Computed values

Compound, System, Method, Remark, Result
amorphous Ga-Zn-O with Ga:Zn = 5:1, H on metal at interstitial H (charge -1), HSE06 on r2SCAN geometries, "such values missed their lab check, which had only other elements; a learned potential made the glass; some sites include a lasting rearrangement of the glass; most sites probably have a lower form", arithmetic mean of the ²H C_Q magnitudes at 32 sites 0.075 MHz; minimum magnitude of the ²H quadrupolar coupling constant C_Q over 32 sites 0.040 MHz; ²H C_Q magnitude (max. of 32 sites) 0.128 MHz; 1σ spread in the magnitude of C_Q(²H) across 32 sites 0.019 MHz; average of abs(C_Q) for hydrogen-2 over the 9 sites where it is bound to 1 Ga 0.077 MHz; average of abs(C_Q) for hydrogen-2 over the 9 sites where it is bound to 2 Ga 0.082 MHz
amorphous In-Ga-Zn oxide (In:Ga:Zn = 2:1:3), H on metal at an O vacancy holding two H (charge +2), LAK on r2SCAN geometries, "such values missed their lab check, which had only other elements; a learned potential made the glass; some sites include a lasting rearrangement of the glass", arithmetic mean of the ²H C_Q magnitudes at 7 sites 0.055 MHz; minimum magnitude of the ²H quadrupolar coupling constant C_Q over 7 sites 0.029 MHz; ²H C_Q magnitude (max. of 7 sites) 0.068 MHz; 1σ spread in the magnitude of C_Q(²H) across 7 sites 0.013 MHz
amorphous In-Ga-Zn oxide (In:Ga:Zn = 1:3:2), H on metal at an O vacancy holding one H (charge -1; with two electrons trapped on metals), r²SCAN, "such values missed their lab check, which had only other elements; a learned potential made the glass; some sites may ionize in a larger cell; some sites aren't minima in HSE06; some sites include a lasting rearrangement of the glass; most sites are probably less stable than at charge +1", "magnitude of the ²H quadrupole coupling constant C_Q (e²qQ/h), mean of 3 sites bonded to 1 In and 1 Ga 0.062 MHz; magnitude of the ²H quadrupole coupling constant C_Q (e²qQ/h), mean of 3 sites bonded to 1 In and 1 Zn 0.048 MHz"
amorphous In-Ga oxide (In:Ga = 1:2), H on metal at an O vacancy holding one H (charge +1), LAK on r2SCAN geometries, "such values missed their lab check, which had only other elements; a learned potential made the glass; some sites aren't minima in HSE06; some sites include a lasting rearrangement of the glass", "magnitude of the ²H quadrupole coupling constant C_Q (e²qQ/h), mean of 3 sites bonded to 2 In and 1 Ga 0.063 MHz; magnitude of the ²H quadrupole coupling constant C_Q (e²qQ/h), mean of 7 sites bonded to 1 In and 1 Ga 0.072 MHz"